Computed values

Formula & Symmetry & experimental value & Theory & Remark & Result \\
\hline
La$_{2}$PdGe$_{3}$ & Pmm2, no. 25 & - & r²SCAN & - & electrons per atom (filled shells, La 5d) 2.0; band centre from the Fermi level (filled shells, La 5d) -2.42 eV; electrons per atom (filled shells, La 4f) 0.2; band centre from the Fermi level (filled shells, La 4f) -1.77 eV; electrons per atom (filled shells, Pd 4d) 9.3; band centre from the Fermi level (filled shells, Pd 4d) -3.49 eV \\
Rb5I3Br2 & C2/m & - & HSE06 & - & calculated band gap 4.88 eV \\
ScTaNb$_{2}$C$_{4}$ & P2/m, no. 10 & - & r²SCAN & - & volume 11.4 Å³/atom \\
Ca$_{3}$Pd$_{4}$Sb$_{2}$ & C2/m, no. 12 & - & r²SCAN & - & permittivity at 633 nm (ε1) -3.4; permittivity at 633 nm (ε2) 14 \\
CaCe$_{2}$Se$_{4}$ & I$\bar{4}$2d, no. 122 & - & r²SCAN+rVV10 & - & energy of formation -2.25 eV/atom \\
Na$_{6}$BaI$_{8}$ & Fm$\bar{3}$m, no. 225 & - & r²SCAN+rVV10 & - & field gradient Vzz (Na) -0.105 ×10²¹ V/m²; field gradient's asymmetry (Na) 0.79; quadrupole coupling size (Na) 0.265 MHz; highest NQR line (Na) 0.146 MHz; field gradient Vzz (Ba) 0.00 ×10²¹ V/m² \\
BaLaB$_{12}$ & Fm$\bar{3}$m, no. 225 & - & r²SCAN & - & states at the Fermi level per eV per atom of its element (Ba 5d) 0.11; states at the Fermi level per eV per atom of its element (La 5d) 0.30; states at the Fermi level per eV per atom of its element (La 4f) 0.091; states at the Fermi level per eV per atom of its element (B 2p) 0.041 \\
Li2V2Se3S & P3m1 & - & r²SCAN & - & nearest neighbours (V–S) 2.46 Å; nearest neighbours (V–Se) 2.54 Å; nearest neighbours (Li–S) 2.58 Å; nearest neighbours (Li–Se) 2.66 Å \\
KSnVCl$_{6}$ & P312, no. 149 & - & r²SCAN+U+rVV10 & - & energy of formation -1.52 eV/atom \\
LaY$_{3}$Rh$_{4}$ & R$\bar{3}$m, no. 166 & - & r²SCAN & - & bulk modulus 108 GPa \\
BaPdGa3 & Cmcm & - & r²SCAN & - & absorption of a small sphere in water (400 to 700 nm) 22 μm²/μm³; absorption of a small sphere in water (700 to 1350 nm) 5.0 μm²/μm³ \\
K2TlGaBr4 & P2/m & - & r²SCAN+rVV10 shifted to the HSE06 gap & - & refractive index at long wavelengths 1.91; electronic permittivity 3.64; refractive index at 589 nm 1.97; birefringence at long wavelengths 0.001; birefringence at 589 nm 0.001; Abbe number 19 \\
K$_{2}$CdAu$_{4}$S$_{4}$ & Ibam, no. 72 & K2CdAu4S4 (orthorhombic): band gap 2.79 eV & r²SCAN & - & calculated band gap 2.26 eV \\
ZnPdBr$_{6}$ & C2/m, no. 12 & - & r²SCAN+rVV10 shifted to the HSE06 gap & - & calculated onset above band gap 0.26 eV; onset of direct absorption at 10 per μm 1.64 eV; direct absorption at 589 nm 39 per μm; efficiency of an ideal solar cell 0.5 μm thick by direct absorption 25.8 % \\
Ta$_{2}$CrRh & P4/mmm, no. 123 & - & r²SCAN & metallic, and in good metals electrons carry most of the heat & bulk over shear modulus 3.29; longitudinal sound speed 4.95 km/s; transverse sound speed 2.30 km/s; mean sound speed 2.59 km/s; Debye temperature 312 K; minimum lattice thermal conductivity 0.87 W/(m K) \\
Au$_{6}$ZnAl & P$\bar{6}$m2, no. 187 & - & r²SCAN & - & field gradient Vzz (Zn) -1.02 ×10²¹ V/m²; field gradient's asymmetry (Zn) 0.00; quadrupole coupling size (Zn) 3.02 MHz; highest NQR line (Zn) 0.905 MHz; field gradient Vzz (Al) -0.11 ×10²¹ V/m²; field gradient's asymmetry (Al) 0.00 \\
Ta6RhIr & Pm-3 & - & r²SCAN & - & bulk modulus 249 GPa \\
NaTlIBr & R3m, no. 160 & - & r²SCAN+rVV10 shifted to the HSE06 gap & - & refractive index at 589 nm (across c) 2.14; refractive index at 589 nm (along c) 2.26 \\
Li$_{3}$Pb$_{2}$Cl$_{7}$ & Cmc2$_{1}$, no. 36 & - & r²SCAN+rVV10 & - & mean Bader basin volume (Li) 3.9 Å³; mean Bader basin volume (Pb) 24.1 Å³; mean Bader basin volume (Cl) 32.7 Å³ \\
Cs$_{2}$BaPb$_{2}$S$_{4}$ & C2/m, no. 12 & - & r²SCAN+rVV10 & - & volume 34.3 Å³/atom \\
MnFe$_{3}$Ga & P2$_{1}$/m, no. 11 & - & r²SCAN & - & log moment slope with log volume 0.71; hydrostatic bulk modulus 131 GPa \\
Mn(C$_{3}$H$_{6}$O)$_{2}$(SCN)$_{2}$ & P$\bar{1}$, no. 2 & - & r²SCAN+rVV10 & - & shear modulus 5.6 GPa; Young's modulus 14.8 GPa; Poisson ratio 0.31; density 1.57 g/cm³; hydrostatic bulk modulus 12.6 GPa; universal anisotropy index 2.6 \\
AgIn$_{8}$Bi$_{2}$ & C2/m, no. 12 & - & r²SCAN & - & absorption of a small sphere in water (400 to 700 nm) 7.3 μm²/μm³; absorption of a small sphere in water (700 to 1350 nm) 2.0 μm²/μm³ \\
FeRhAl$_{2}$ & I4/mmm, no. 139 & - & r²SCAN & - & energy of formation -0.68 eV/atom \\